Q: What does r2SCAN+D3(BJ) give for phosphorus replacing selenium (P(Se)) (site 1 of 2) in α-AuSe (site fraction 1/12)?
A: The substitution energy is 0.82 eV.

Task: estimate the DFT-PBE result for the (010) surface of SnSiO4 [Cmmm] (13.0 Å film).
Answer: E_vac − E_VBM 7.26 eV

Task: estimate the DFT-PBE result for LiSnSb [Cmc21].
Answer: density of states within about 0.2 eV of the Fermi energy 0.290 states/eV per atom

Q: What does DFT-r2SCAN give for a neutral O vacancy (next to 2 Ti and 1 Zr) in HfZrTi2O8 [C222] (36-atom cell)?
A: The calculated largest energy gap near the Fermi level is 2.905 eV and the calculated HOMO-LUMO gap is 0.000 eV.

Q: What does DFT-PBE give for the (111) surface plane of L12 PtNi₃ [#221] (film thickness 4.2 Å)?
A: The density of states within about 0.2 eV of the Fermi energy is 1.818 states/eV per atom, the spin polarization near the Fermi level is -78.17 % and the maximum atom-resolved spin moment is 0.762 Bohr magnetons.

Task: estimate the DFT-PBEsol result for Ba₄HfZrPb₂O₁₂ [#139].
Answer: ρ 7.879 g cm⁻³, avg. NN distance r_NN 2.264 Å, lattice constant a 5.975 Å, cell parameter along the c axis 16.83 Å, mean Zr–neighbor distance (6 nearest neighbors) 2.098 Å and mean Hf–neighbor distance (6 nearest neighbors) 2.086 Å

Q: What does DFT (LDA) give for YAlN₂ [#166] (remark: doubtful: it includes the strain energy of another functional's geometry)?
A: The E_form is -1.68 eV per atom.

Q: What does HSE06@PBE give for neutral interstitial sulfur (Sᵢ) in ordered CdS₀.₅Se₀.₅ [#8] (36 atoms/cell)?
A: The calculated largest energy gap near the Fermi level is 1.573 eV and the calculated HOMO-LUMO gap is 1.573 eV.

Q: What does DFT-r2SCAN give for the (10-10) surface of PdNiSi [P-62m] (21.3 Å film)?
A: The E_vac − E_F is 4.74 eV.

Q: What does MACE-MPA-0 (machine-learned potential) give for the (100) surface plane of In₄AlP₄Sb [#82] (film thickness 4.7 Å)?
A: The γ_surf is 0.81 J m⁻².

Q: What does DFT-PBE give for the (010) surface plane of CdSb-type ZnAs (film thickness 3.7 Å)?
A: The avg. NN distance r_NN is 2.434 Å, the film thickness (nucleus to nucleus) is 1.912 Å and the minimum interatomic distance is 2.434 Å.

Q: What does DFT (LDA) give for the (100) surface plane of Cs₂TiBrICl₄ [#107] (film thickness 7.4 Å)?
A: The γ_surf is 0.15 J m⁻².

Task: estimate the vdW-DF-cx result for molybdenum replacing zirconium (Mo(Zr)) in ZrTi₂N₃ [#12] (site fraction 1/5).
Answer: density of states within about 0.4 eV of the Fermi energy 0.418 states/eV per atom

Q: What does PBE+D3(BJ) give for a 2D form of SbVN₂Cl₂ [#160] (thickness 1 layer)?
A: The avg. NN distance r_NN is 2.243 Å, the height difference Δz between the highest and lowest atoms is 6.258 Å and the lattice constant a is 3.499 Å.

Task: estimate the optB88-vdW result for the (001) surface plane of InSc₂N₃ [#71] (film thickness 9.6 Å).
Answer: E_vac − E_VBM 4.06 eV

Task: estimate the DFT (LDA) result for germanium replacing gallium (Ge(Ga)) (next to 1 In and 3 Se) in In₂Ga₂SSe₃ [#156] (+1% biaxial strain in the (0001) plane (indexed on the ordered cell), 1 in 8) (remark: doubtful: the moment doesn't fit the electron count, so bands are partly filled on this k-mesh).
Answer: total spin magnetic moment of the cell 0.555 Bohr magnetons and maximum atom-resolved spin moment 0.107 Bohr magnetons